First-principles data

According to harmonic transition-state theory on r2SCAN+rVV10//rev-vdW-DF2, the reaction Ru(EtCp)2* → Ru(cyclo[C(CH2CH3)CCHCHCH])(EtCp)* + H* on Ru(10-15) precovered with 5.9 O per nm² (slab area 1.69 × 10⁻¹⁴ cm² per cell) (remark: the same calculation in rev-vdW-DF2 missed its lab check on clean surfaces' barriers; the layer rearranges into a higher form than its reference, and a lower one may exist; the search may have missed a lower arrangement of the layer; may be too fast, as any rise to the separated fragments isn't counted) has a log10 of the reaction probability per collision from the gas (300 °C, if the layer doesn't block it) of 0.0.